Within GGA-PBE, the tetragonal TaNb2C3(0 0 1) surface in I4/mmm, No. 139 (13.4 Å film) is found to have a ⟨dNN⟩ of 2.181 Å, a vertical distance between the film's topmost and bottommost nuclei of 11.27 Å and a minimum interatomic distance of 2.080 Å.

The (11-20) surface of HgZnTe2 in R3m (8.9 Å film) was studied in GGA-PBEsol, where its ⟨dNN⟩ equals 2.645 Å, its vertical distance between the film's topmost and bottommost nuclei equals 7.498 Å and its minimum interatomic distance equals 2.589 Å.

Within r²SCAN, the tetragonal NiAgCu2(1 1 0) surface in P4mm, No. 99 (3.8 Å film) is found to have a ⟨dNN⟩ of 2.424 Å, a vertical distance between the film's topmost and bottommost nuclei of 2.129 Å and a minimum interatomic distance of 2.334 Å.

A 2D slab of monoclinic CoC2N2S2 in C2/m, No. 12 (2 layers) was studied in rVV10, where its ⟨dNN⟩ equals 1.410 Å, its distance between the outermost atomic planes equals 8.761 Å and its average spacing between adjacent layers equals 5.733 Å.

Within GGA-PBEsol, the (11-20) surface of NbCrAlC in P-6m2 (4.5 Å film) is found to have a ⟨dNN⟩ of 2.140 Å, a vertical distance between the film's topmost and bottommost nuclei of 2.934 Å and a minimum interatomic distance of 1.900 Å.

The (11-20) surface of HfMoCN in P3m1 (4.5 Å film) was studied in GGA-PBEsol, where its ⟨dNN⟩ equals 2.068 Å, its vertical distance between the film's topmost and bottommost nuclei equals 3.034 Å and its minimum interatomic distance equals 2.011 Å.

the rhombohedral SbBN2(11-20) surface in R3m, No. 160 (4.3 Å film) was studied in GGA-PBEsol (remark: doubtful: the cells may differ in a second way, such as a distortion that only some of them made, so their differences needn't come from the stated change), where its ⟨dNN⟩ equals 1.630 Å, its vertical distance between the film's topmost and bottommost nuclei equals 3.595 Å and its minimum interatomic distance equals 1.447 Å.

the trigonal Sn2Si3C4Ge(11-20) surface in P3m1, No. 156 (6.9 Å film) was studied in GGA-PBE, where its ⟨dNN⟩ equals 1.985 Å, its vertical distance between the film's topmost and bottommost nuclei equals 6.764 Å and its minimum interatomic distance equals 1.778 Å.

Within GGA-PBE, the rhombohedral CsSbF6(11-20) surface in R-3, No. 148 (12.2 Å film) is found to have a ⟨dNN⟩ of 2.075 Å, a vertical distance between the film's topmost and bottommost nuclei of 11.09 Å and a minimum interatomic distance of 1.913 Å.

Within r²SCAN, the (11-20) surface of silver subfluoride (Ag2F) in P-3m1 (5.9 Å film) is found to have a ⟨dNN⟩ of 2.426 Å, a vertical distance between the film's topmost and bottommost nuclei of 4.513 Å and a minimum interatomic distance of 2.424 Å.

the rhombohedral AuInTe2(11-20) surface in R3m, No. 160 (6.9 Å film) was studied in GGA-PBE, where its ⟨dNN⟩ equals 2.737 Å, its vertical distance between the film's topmost and bottommost nuclei equals 5.327 Å and its minimum interatomic distance equals 2.682 Å.

the hexagonal RuPt(11-20) surface in P-6m2, No. 187 (6.9 Å film) was studied in r²SCAN, where its ⟨dNN⟩ equals 2.584 Å, its vertical distance between the film's topmost and bottommost nuclei equals 5.375 Å and its minimum interatomic distance equals 2.512 Å.

Within GGA-PBEsol, the WC-type NbN(11-20) surface (7.3 Å film) is found to have a ⟨dNN⟩ of 2.127 Å, a vertical distance between the film's topmost and bottommost nuclei of 5.676 Å and a minimum interatomic distance of 2.040 Å.

Within GGA-PBEsol, the rhombohedral LiFe6Ge4(0001) surface in R-3m, No. 166 (6.4 Å film) is found to have a ⟨dNN⟩ of 2.462 Å, a vertical distance between the film's topmost and bottommost nuclei of 5.112 Å and a minimum interatomic distance of 2.430 Å.

Within GGA-PBE, the (0001) surface of ilmenite-type ZnSnO3 in R-3 (4.8 Å film) is found to have a ⟨dNN⟩ of 1.950 Å, a vertical distance between the film's topmost and bottommost nuclei of 2.866 Å and a minimum interatomic distance of 1.916 Å.

Within GGA-PBE, the tetragonal NaLuO2(0 0 1) surface in I41/amd, No. 141 (7.5 Å film) is found to have a ⟨dNN⟩ of 2.185 Å and a vertical distance between the film's topmost and bottommost nuclei of 5.663 Å.

the rutile IrO2(1 1 0) surface (16.0 Å film) was studied in GGA-PBE, where its ⟨dNN⟩ equals 1.972 Å, its vertical distance between the film's topmost and bottommost nuclei equals 15.25 Å and its minimum interatomic distance equals 1.944 Å.

Within GGA-PBE, a (001)-oriented slab of Fe2Co (about 12 Å thick ({110} on the underlying cubic axes), with Ru for the outermost Fe) is found to have a ⟨dNN⟩ of 2.451 Å, a distance between the outermost atomic planes of 10.31 Å and a first-neighbor distance from a substitutional site to the film's host atoms of 2.577 Å.

The (010) surface of Sc3AlN4 in C2/m (7.7 Å film) was studied in GGA-PBEsol, where its ⟨dNN⟩ equals 2.034 Å, its vertical distance between the film's topmost and bottommost nuclei equals 6.115 Å and its minimum interatomic distance equals 1.878 Å.

Within GGA-PBEsol, the (11-20) surface of CuNbO3 in R-3c (7.7 Å film) is found to have a ⟨dNN⟩ of 1.871 Å, a vertical distance between the film's topmost and bottommost nuclei of 7.588 Å and a minimum interatomic distance of 1.797 Å.

Within GGA-PBEsol, the (110) surface of anatase TiO2 in I41/amd (6.7 Å film) is found to have a ⟨dNN⟩ of 1.839 Å, a vertical distance between the film's topmost and bottommost nuclei of 5.564 Å and a minimum interatomic distance of 1.779 Å.

the tetragonal ZrVSi(1 0 0) surface in P4/nmm, No. 129 (9.2 Å film) was studied in GGA-PBE, where its ⟨dNN⟩ equals 2.580 Å, its vertical distance between the film's topmost and bottommost nuclei equals 7.403 Å and its minimum interatomic distance equals 2.485 Å.

Within GGA-PBE, the (100) surface of NbVO5 in Pmn21 (5.6 Å film) is found to have a ⟨dNN⟩ of 1.738 Å, a vertical distance between the film's topmost and bottommost nuclei of 5.550 Å and a minimum interatomic distance of 1.594 Å.

A 2D slab of 4Ha-NbSe2 (1 layer) was studied in PBE+D3(BJ), where its ⟨dNN⟩ equals 2.602 Å, its distance between the outermost atomic planes equals 3.370 Å and its lattice parameter a equals 3.433 Å.

the orthorhombic ScTaGa2As2(1 1 0) surface in F222, No. 22 (4.4 Å film) was studied in GGA-PBEsol, where its ⟨dNN⟩ equals 2.554 Å, its vertical distance between the film's topmost and bottommost nuclei equals 3.057 Å and its minimum interatomic distance equals 2.483 Å.

Within GGA-PBEsol, the orthorhombic GaAl2N3(0 1 0) surface in Imm2, No. 44 (4.7 Å film) is found to have a ⟨dNN⟩ of 1.835 Å, a vertical distance between the film's topmost and bottommost nuclei of 3.228 Å and a minimum interatomic distance of 1.794 Å.

Within GGA-PBEsol, the orthorhombic TaNbAsP(1 0 0) surface in Imm2, No. 44 (8.4 Å film) is found to have a ⟨dNN⟩ of 2.482 Å, a vertical distance between the film's topmost and bottommost nuclei of 6.995 Å and a minimum interatomic distance of 2.352 Å.

the B20 RhSi(0 0 1) surface in P213, No. 198 (9.4 Å film) was studied in GGA-PBE, where its ⟨dNN⟩ equals 2.449 Å, its vertical distance between the film's topmost and bottommost nuclei equals 7.746 Å and its minimum interatomic distance equals 2.427 Å.

the rhombohedral Li3InGa(11-20) surface in R3m, No. 160 (4.5 Å film) was studied in GGA-PBEsol, where its ⟨dNN⟩ equals 2.713 Å, its vertical distance between the film's topmost and bottommost nuclei equals 2.834 Å and its minimum interatomic distance equals 2.672 Å.

Within GGA-PBEsol, the (010) surface of ZrTiSi4 in Amm2 (5.4 Å film) is found to have a ⟨dNN⟩ of 2.507 Å, a vertical distance between the film's topmost and bottommost nuclei of 3.872 Å and a minimum interatomic distance of 2.381 Å.

A (001)-oriented slab of CdO (about 12 Å thick, with Sr for the outermost Cd) was studied in GGA-PBEsol, where its ⟨dNN⟩ equals 2.347 Å, its distance between the outermost atomic planes equals 9.595 Å and its first-neighbor distance from a substitutional site to the film's host atoms equals 2.354 Å.

Within GGA-PBEsol, the orthorhombic Mg2SnS3(0 1 0) surface in Immm, No. 71 (5.5 Å film) is found to have a ⟨dNN⟩ of 2.530 Å, a vertical distance between the film's topmost and bottommost nuclei of 3.384 Å and a minimum interatomic distance of 2.476 Å.